## YIn6 (P4/nbm, no. 125), (101)-oriented surface, slab thickness = 7.7 Å
r²SCAN results
mean distance to the nearest neighbour: 3.030 Å
distance between the film's outermost nuclei: 7.475 Å
shortest distance between two atoms: 2.916 Å

## InSbSe2 (R-3m, no. 166), (11-20)-oriented surface, slab thickness = 18.7 Å
r²SCAN results
mean distance to the nearest neighbour: 2.832 Å
distance between the film's outermost nuclei: 17.33 Å
shortest distance between two atoms: 2.665 Å

## Zr4NiAg (P4/mcc, no. 124), (101)-oriented surface, slab thickness = 4.1 Å
r²SCAN results
mean distance to the nearest neighbour: 2.624 Å
distance between the film's outermost nuclei: 2.651 Å
shortest distance between two atoms: 2.429 Å

## Nb4AuSiC2 (P-6m2, no. 187), (11-20)-oriented surface, slab thickness = 6.3 Å
r²SCAN results
mean distance to the nearest neighbour: 2.226 Å
distance between the film's outermost nuclei: 4.958 Å
shortest distance between two atoms: 2.024 Å

## CuHg2InSe4 (Cm, no. 8), (010)-oriented surface, slab thickness = 8.4 Å
r²SCAN results
mean distance to the nearest neighbour: 2.486 Å
distance between the film's outermost nuclei: 7.047 Å
shortest distance between two atoms: 2.333 Å

## GaI2 (C2), (100) surface, 16.5 Å film
HSE06 results
mean distance to the nearest neighbour: 2.649 Å
distance between the film's outermost nuclei: 16.62 Å
shortest distance between two atoms: 2.507 Å

## V4Ni2P3, (010) film, about 10 Å thick ({10-10} on the underlying hexagonal axes), with Ta for the outermost V
PBEsol results
mean distance to the nearest neighbour: 2.302 Å
height between the outermost atoms: 9.359 Å
distance from a replaced site to the nearest atom of the rest of the film: 2.521 Å

## Ni2AlP (P21/c, no. 14), (010)-oriented surface, slab thickness = 5.4 Å
r²SCAN results
mean distance to the nearest neighbour: 2.234 Å
distance between the film's outermost nuclei: 5.072 Å
shortest distance between two atoms: 2.139 Å

## MgCd2SSe2 (Imm2, no. 44), (100)-oriented surface, slab thickness = 12.6 Å
HSE06 results
mean distance to the nearest neighbour: 2.505 Å
distance between the film's outermost nuclei: 11.06 Å
shortest distance between two atoms: 2.406 Å

## PtNi3 (I4/mmm, no. 139), (100)-oriented surface, slab thickness = 5.4 Å
r²SCAN results
mean distance to the nearest neighbour: 2.499 Å
distance between the film's outermost nuclei: 3.585 Å
shortest distance between two atoms: 2.467 Å

## Sc3GaO (P63/mmc), (10-10) surface, 10.5 Å film
r²SCAN results
mean distance to the nearest neighbour: 2.354 Å
distance between the film's outermost nuclei: 8.920 Å
shortest distance between two atoms: 2.195 Å

## Cu2CdSiS4 (I-42m), (100) surface, 10.8 Å film
HSE06 results
mean distance to the nearest neighbour: 2.189 Å
distance between the film's outermost nuclei: 11.10 Å
shortest distance between two atoms: 2.069 Å

## Sr5AgZn4 (P4/mmm, no. 123), (110)-oriented surface, slab thickness = 5.4 Å
r²SCAN results
mean distance to the nearest neighbour: 3.002 Å
distance between the film's outermost nuclei: 4.141 Å
shortest distance between two atoms: 2.739 Å

## FeIr4Zn (P4/mmm, no. 123), (110)-oriented surface, slab thickness = 7.6 Å
PBEsol results
remark: not the ground state
mean distance to the nearest neighbour: 2.569 Å
distance between the film's outermost nuclei: 6.091 Å
shortest distance between two atoms: 2.527 Å

## LiPrO2 (P21/c, no. 14), (001)-oriented surface, slab thickness = 5.5 Å
PBEsol results
mean distance to the nearest neighbour: 1.942 Å
distance between the film's outermost nuclei: 4.691 Å
shortest distance between two atoms: 1.834 Å

## LuLaO2 (R-3m), (11-20) surface, 10.1 Å film
r²SCAN results
mean distance to the nearest neighbour: 2.319 Å
distance between the film's outermost nuclei: 8.704 Å
shortest distance between two atoms: 2.154 Å

## Ga4BAs3Sb2 (R3m, no. 160), (11-20)-oriented surface, slab thickness = 8.0 Å
r²SCAN results
mean distance to the nearest neighbour: 2.386 Å
distance between the film's outermost nuclei: 7.174 Å
shortest distance between two atoms: 2.253 Å

## MgCd2Te3 (Cc, no. 9), (010)-oriented surface, slab thickness = 6.9 Å
HSE06 results
mean distance to the nearest neighbour: 2.763 Å
distance between the film's outermost nuclei: 4.975 Å
shortest distance between two atoms: 2.738 Å

## Mn5Ge (Cmmm, no. 65), (100)-oriented surface, slab thickness = 7.4 Å
PBEsol results
remark: doubtful
mean distance to the nearest neighbour: 2.357 Å
distance between the film's outermost nuclei: 5.802 Å
shortest distance between two atoms: 2.293 Å

## Y3AgZn2 (P4/mmm), (101) surface, 6.7 Å film
r²SCAN results
mean distance to the nearest neighbour: 2.949 Å
distance between the film's outermost nuclei: 5.495 Å
shortest distance between two atoms: 2.887 Å

## LuCu2Si2 (I4/mmm, no. 139), (100)-oriented surface, slab thickness = 3.9 Å
r²SCAN results
mean distance to the nearest neighbour: 2.442 Å
distance between the film's outermost nuclei: 2.263 Å
shortest distance between two atoms: 2.336 Å

## ordered Ba0.5Sr0.5F, thin (11-20)-oriented layer, ca. 9 Å thick, in the ordered crystal's own setting, outermost Ba sites occupied by Ca
PBEsol results
mean distance to the nearest neighbour: 2.337 Å
height between the outermost atoms: 6.567 Å
distance from a replaced site to the nearest atom of the rest of the film: 2.236 Å

## Ti2AlN (P63/mmc, no. 194), (10-10)-oriented surface, slab thickness = 7.7 Å
r²SCAN results
mean distance to the nearest neighbour: 2.205 Å
distance between the film's outermost nuclei: 6.969 Å
shortest distance between two atoms: 2.018 Å

## Ni3AuSn6 (R-3m, no. 166), (11-20)-oriented surface, slab thickness = 8.5 Å
r²SCAN results
mean distance to the nearest neighbour: 2.595 Å
distance between the film's outermost nuclei: 6.790 Å
shortest distance between two atoms: 2.508 Å